Computed values

1. NbSbF₁₀ (P1̄, triclinic), free carriers (electrons): HSE06 + SOC (remark: The electrons are so heavy that they may hop rather than move in bands, which the calculation assumes) thermoelectric power at 600 K and a carrier density of 1e+18 cm⁻³ -789 μV/K, thermoelectric power at 600 K and a carrier density of 1e+19 cm⁻³ -591 μV/K, thermoelectric power at 600 K and a carrier density of 1e+20 cm⁻³ -392 μV/K, thermoelectric power at 600 K and a carrier density of 1e+21 cm⁻³ -188 μV/K
2. barium bismuth indium selenide (Ba₂BiInSe₅) (Cmc2₁, orthorhombic), free carriers (electrons): HSE06 + SOC thermoelectric power at 600 K and a carrier density of 1e+18 cm⁻³ -592 μV/K, thermoelectric power at 600 K and a carrier density of 1e+19 cm⁻³ -394 μV/K, thermoelectric power at 600 K and a carrier density of 1e+20 cm⁻³ -200 μV/K, thermoelectric power at 600 K and a carrier density of 1e+21 cm⁻³ -40 μV/K
3. HfZnPN (R3̄m, rhombohedral), hole transport: r2SCAN + SOC (remark: The undoped crystal's own electrons and holes change the coefficient by 10 μV/K or more up to 10¹⁹ per cm³ at 600 K and up to 10²⁰ at 900 K, and the second set's often at heavier doping and lower temperature too. Those values hang on the gap, and on giving electrons and holes the same relaxation time. r2SCAN usually makes a gap too narrow. HSE06 gives these bands a gap of 0.78 eV) thermoelectric power at 600 K and a carrier density of 1e+18 cm⁻³ 159 μV/K, thermoelectric power at 600 K and a carrier density of 1e+19 cm⁻³ 312 μV/K, thermoelectric power at 600 K and a carrier density of 1e+20 cm⁻³ 174 μV/K, thermoelectric power at 600 K and a carrier density of 1e+21 cm⁻³ 38 μV/K
4. OsTe2 (Pnnm), holes: HSE06 + SOC thermoelectric power at 600 K and a carrier density of 1e+18 cm⁻³ 562 μV/K, thermoelectric power at 600 K and a carrier density of 1e+19 cm⁻³ 366 μV/K, thermoelectric power at 600 K and a carrier density of 1e+20 cm⁻³ 192 μV/K, thermoelectric power at 600 K and a carrier density of 1e+21 cm⁻³ 100 μV/K